First-principles data

With DFT (PBEsol), we obtain for the O-doped asymmetric Σ75 (3 4̄ 0)/(2 1̄1 10) grain boundary (52.2°) in CsCl-type NiAl (lowest-energy solute arrangement identified, 1.63 per nm²) (remark: not checked against measurements; the solute changed the boundary's structure; counted from an added atom in the bulk, though it's lower there on a host's site; a lower structure may exist; may depend on the cell's size) a segregation energy from an interstitial site in bulk NiAl (negative if bound) (mean per solute atom) of -2.45 eV.